r²SCAN+rVV10 shifted to the HSE06 gap run on AcUZrS6 (P-31c) finished: static refractive index n(0) = 2.47, optical dielectric constant = 6.10, n at 589 nm = 2.64, Δn(λ → ∞) = 0.123, birefringence Δn at 589 nm = 0.161, direct absorption edge (α = 1 μm⁻¹) = 3.05 eV
r²SCAN shifted to the HSE06 gap run on BaCa2Y6O12 (P-6) finished: static refractive index n(0) = 1.92, optical dielectric constant = 3.70, n at 589 nm = 1.95, Δn(λ → ∞) = 0.024, birefringence Δn at 589 nm = 0.026, Abbe number = 43
r²SCAN shifted to the HSE06 gap run on PrB2O4Cl (P-1) finished: static refractive index n(0) = 1.79, optical dielectric constant = 3.19, n at 589 nm = 1.81, Δn(λ → ∞) = 0.046, birefringence Δn at 589 nm = 0.047, Abbe number = 51
r²SCAN+rVV10 shifted to the HSE06 gap run on YO(NO3) (Pcca) finished: static refractive index n(0) = 1.84, optical dielectric constant = 3.38, n at 589 nm = 1.87, Δn(λ → ∞) = 0.143, birefringence Δn at 589 nm = 0.158, Abbe number = 38
r²SCAN+rVV10 shifted to the HSE06 gap run on C14H12CdN8S2 (P-1) finished: static refractive index n(0) = 1.87, optical dielectric constant = 3.48, n at 589 nm = 1.95, Δn(λ → ∞) = 0.478, birefringence Δn at 589 nm = 0.601, Abbe number = 12
r²SCAN+rVV10 shifted to the HSE06 gap run on CsGaUS4 (P21/m) finished: static refractive index n(0) = 2.26, optical dielectric constant = 5.11, n at 589 nm = 2.41, Δn(λ → ∞) = 0.121, birefringence Δn at 589 nm = 0.216, direct absorption edge (α = 1 μm⁻¹) = 2.34 eV
r²SCAN+U shifted to the HSE06 gap run on orthorhombic LaTiO3 (Pnma) finished: static refractive index n(0) = 2.32, optical dielectric constant = 5.39, n at 589 nm = 2.70, Δn(λ → ∞) = 0.099, birefringence Δn at 589 nm = 0.427, direct absorption edge (α = 1 μm⁻¹) = 2.06 eV
r²SCAN shifted to the HSE06 gap run on rhombohedral BaTiO3 finished: static refractive index n(0) = 2.21, optical dielectric constant = 4.87, n at 589 nm = 2.28, Δn(λ → ∞) = 0.074, birefringence Δn at 589 nm = 0.085, Abbe number = 23 [observed: BaTiO3 (P4mm): electronic permittivity 5.76 (square of refractive index); BaTiO3 (perovskite, P4mm): refractive index 2.4; BaTiO3 (phase not stated): size of the birefringence 0.056 (single crystal, at 546 nm, flux-grown, ferroelectric phase)]
r²SCAN shifted to the HSE06 gap run on YTaPd2Sn2 (Pmn21) finished: static refractive index n(0) = 4.42, optical dielectric constant = 19.5, n at 589 nm = 5.06, Δn(λ → ∞) = 0.073, birefringence Δn at 589 nm = 0.481, direct absorption edge (α = 1 μm⁻¹) = 1.11 eV
r²SCAN shifted to the HSE06 gap run on Na2Sn2Ge2O7 (P-3) finished: static refractive index n(0) = 1.96, optical dielectric constant = 3.84, n at 589 nm = 2.05, Δn(λ → ∞) = 0.143, birefringence Δn at 589 nm = 0.198, Abbe number = 14
r²SCAN shifted to the HSE06 gap run on K2RhO2F (P-3m1) finished: static refractive index n(0) = 2.02, optical dielectric constant = 4.09, n at 589 nm = 2.10, Δn(λ → ∞) = 0.280, birefringence Δn at 589 nm = 0.346, Abbe number = 16
r²SCAN shifted to the HSE06 gap run on Cd4Al6MoO16 (I-43m) finished: static refractive index n(0) = 1.72, optical dielectric constant = 2.96, n at 589 nm = 1.75, Abbe number = 39, direct absorption edge (α = 1 μm⁻¹) = 5.38 eV, theoretical absorption threshold measured from the band-gap energy = 0.63 eV
r²SCAN+rVV10 shifted to the HSE06 gap run on C22H20N6NiS4 (P-1) finished: static refractive index n(0) = 1.94, optical dielectric constant = 3.78, n at 589 nm = 2.17, Δn(λ → ∞) = 0.473, birefringence Δn at 589 nm = 0.683, direct absorption edge (α = 1 μm⁻¹) = 2.16 eV
r²SCAN+rVV10 shifted to the HSE06 gap run on Rb3Pm2AcSe6 (C2/m) finished: static refractive index n(0) = 2.23, optical dielectric constant = 4.98, n at 589 nm = 2.37, Δn(λ → ∞) = 0.109, birefringence Δn at 589 nm = 0.148, Abbe number = 11
r²SCAN+U shifted to the HSE06 gap run on Na2Co(SeO4)2 (P-1) finished: static refractive index n(0) = 1.69, optical dielectric constant = 2.85, n at 589 nm = 1.71, Δn(λ → ∞) = 0.104, birefringence Δn at 589 nm = 0.110, Abbe number = 44
r²SCAN shifted to the HSE06 gap run on Y2CSe (R-3m) finished: static refractive index n(0) = 3.46, optical dielectric constant = 12.0, n at 589 nm = 3.36, Δn(λ → ∞) = 0.273, birefringence Δn at 589 nm = 0.317, direct absorption edge (α = 1 μm⁻¹) = 0.85 eV